Simulation summary

Langmuir–Hinshelwood step SiCl* + H* → HCl* + Si* on Si-terminated TaSi₂(101̄2) / RPBE//rev-vdW-DF2 / activation barrier from the separately adsorbed reactants: 1.74 eV
the reaction CH3CHCH* + O* → CH3CHC* + OH* on Co(0001) / optB88-vdW//rev-vdW-DF2 (remark: the same calculation in rev-vdW-DF2 missed its lab check) / activation barrier from the separately adsorbed reactants: 1.04 eV
conversion of adsorbed AlH(CH₃)₂ and adsorbed IrCl(CO)₃ into adsorbed AlH(CH₃)₂Cl and adsorbed Ir(CO)₃ on Al/Ir-terminated IrAl(110) / RPBE//rev-vdW-DF2 (remark: a bond is so stretched that an adsorbate may be little more than its pieces; the barrier may be far too high, as the path may not begin at the reactant's lowest pose; only an estimate, as no saddle converged) / activation barrier from the separately adsorbed reactants: 0.72 eV
the reaction Mo(CH2CHCH2)Cp(CO)2* + H* → Mo(CH2CHCH2)(CO)2* + CpH* on Mo(110) / RPBE//rev-vdW-DF2 (remark: only an estimate, as no saddle converged) / activation barrier from the separately adsorbed reactants: 2.87 eV